Computed values

Task: estimate the PBEsol result for the neutral Al vacancy (6-fold site) in Al₄Tb in Imma (periodic cell with 30 atoms).
Answer: total magnetic moment per cell 35.13 μB and largest local magnetic moment (spin contribution) 5.928 μB

Q: What does rev-vdW-DF2 give for neutral Sb on the Bi site (site 3 of 3) in GeBi₃SbTe₇ in P3m1 (supercell size: 36 atoms, reference: pure elements)?
A: The ΔE_f is 0.2 eV.